DFT results

- Bi₂FeO₆ (P321, No. 150): r²SCAN+U largest local moment 3.96 μ_B, saturation magnetic polarisation Js 0.45 T, magnitude of the spin polarization at the Fermi level 11 %, min(E_non-FM) − EFM 6 meV per magnetic atom
- Ti₆N₅ (C2/m, No. 12): DFT (r2SCAN) (remark: the magnetic order is undecided) largest local moment 0.09 μ_B, saturation magnetic polarisation Js 0.03 T, magnitude of the spin polarization at the Fermi level 0.00 %, min(E_non-FM) − EFM 2 meV per magnetic atom
- ZrVMo (Imma, No. 74): DFT (r2SCAN) largest local moment 0.58 μ_B, saturation magnetic polarisation Js 0.00 T, magnitude of the spin polarization at the Fermi level 0.00 %, min(E_non-FM) − EFM -5 meV per magnetic atom
- Fe₃Al₂ (Fdd2, No. 43): DFT (r2SCAN) largest local moment 2.60 μ_B, saturation magnetic polarisation Js 1.34 T, magnitude of the spin polarization at the Fermi level 60 %, min(E_non-FM) − EFM 71 meV per magnetic atom